{"formula": "individual Bi adatom at the Ti(0001) B-step with triangular microfacets", "xc": "transition-state theory on r2SCAN+rVV10 with PBEsol's prefactor", "remark": "this method missed its lab check on barriers; only a scale, as the barrier is under 3 kT", "hopping rate per path along the step edge, at its foot, at 25 °C [s⁻¹]": 1.1e+11, "hopping rate per path along the step edge, at its foot, at 100 °C [s⁻¹]": 1.8e+11, "hopping rate per path along the step edge, at its foot, at 250 °C [s⁻¹]": 3.3e+11, "hopping rate per path along the step edge, at its foot, at 400 °C [s⁻¹]": 4.5e+11}
{"formula": "individual Mg adatom at the Ag(111) B-step with triangular microfacets", "xc": "transition-state theory on r2SCAN+rVV10", "remark": "this method missed its lab check on barriers", "hopping rate per path along the step edge, at its foot, at 25 °C [s⁻¹]": 1.1e+09, "hopping rate per path along the step edge, at its foot, at 100 °C [s⁻¹]": 5.2e+09, "hopping rate per path along the step edge, at its foot, at 250 °C [s⁻¹]": 3.1e+10, "hopping rate per path along the step edge, at its foot, at 400 °C [s⁻¹]": 8.2e+10}
{"formula": "individual Ru adatom at the Pd(111) B-step with triangular microfacets", "xc": "transition-state theory on RPBE with PBEsol's prefactor", "remark": "the same calculation in r2SCAN+rVV10 missed its lab check on barriers; the adatom is metastable, as it's lower once it enters or rearranges the surface; the slab's magnetism may be an artefact", "hopping rate per path along the step edge, at its foot, at 25 °C [s⁻¹]": 19000, "hopping rate per path along the step edge, at its foot, at 100 °C [s⁻¹]": 800000, "hopping rate per path along the step edge, at its foot, at 250 °C [s⁻¹]": 5.8e+07, "hopping rate per path along the step edge, at its foot, at 400 °C [s⁻¹]": 6.2e+08}
{"formula": "single iron adatom at an A-type step, with its square microfacet, on Au(111)", "xc": "transition-state theory on r2SCAN+rVV10", "remark": "this method missed its lab check on barriers; the adatom is metastable, as it's lower once it enters or rearranges the surface", "hopping rate per path along the step edge, at its foot, at 25 °C [s⁻¹]": 1500, "hopping rate per path along the step edge, at its foot, at 100 °C [s⁻¹]": 120000, "hopping rate per path along the step edge, at its foot, at 250 °C [s⁻¹]": 1.7e+07, "hopping rate per path along the step edge, at its foot, at 400 °C [s⁻¹]": 2.6e+08}
{"formula": "single Au adatom at a close-packed step of Pt(100)", "xc": "transition-state theory on PBEsol with r2SCAN+rVV10's prefactor", "remark": "the same calculation in r2SCAN+rVV10 missed its lab check on barriers", "hopping rate per path along the step edge, at its foot, at 25 °C [s⁻¹]": 47000, "hopping rate per path along the step edge, at its foot, at 100 °C [s⁻¹]": 1.7e+06, "hopping rate per path along the step edge, at its foot, at 250 °C [s⁻¹]": 1e+08, "hopping rate per path along the step edge, at its foot, at 400 °C [s⁻¹]": 9.7e+08}
{"formula": "single gold adatom at an A-type step, with its square microfacet, on Zn(0001)", "xc": "transition-state theory on r2SCAN+rVV10", "remark": "this method missed its lab check on barriers", "hopping rate per path along the step edge, at its foot, at 25 °C [s⁻¹]": 860000, "hopping rate per path along the step edge, at its foot, at 100 °C [s⁻¹]": 1.6e+07, "hopping rate per path along the step edge, at its foot, at 250 °C [s⁻¹]": 4.7e+08, "hopping rate per path along the step edge, at its foot, at 400 °C [s⁻¹]": 3.1e+09}
{"formula": "individual Sb adatom at the Cu(111) B-step with triangular microfacets", "xc": "transition-state theory on RPBE with r2SCAN+rVV10's prefactor", "remark": "the same calculation in r2SCAN+rVV10 missed its lab check on barriers", "hopping rate per path along the step edge, at its foot, at 25 °C [s⁻¹]": 2.6e+06, "hopping rate per path along the step edge, at its foot, at 100 °C [s⁻¹]": 3.9e+07, "hopping rate per path along the step edge, at its foot, at 250 °C [s⁻¹]": 8.3e+08, "hopping rate per path along the step edge, at its foot, at 400 °C [s⁻¹]": 4.6e+09}
{"formula": "a single Pd adatom at an A step (with a square microfacet) of Rh(111)", "xc": "transition-state theory on PBEsol", "remark": "the same calculation in r2SCAN+rVV10 missed its lab check on barriers", "hopping rate per path along the step edge, at its foot, at 25 °C [s⁻¹]": 2600, "hopping rate per path along the step edge, at its foot, at 100 °C [s⁻¹]": 180000, "hopping rate per path along the step edge, at its foot, at 250 °C [s⁻¹]": 2.3e+07, "hopping rate per path along the step edge, at its foot, at 400 °C [s⁻¹]": 3.4e+08}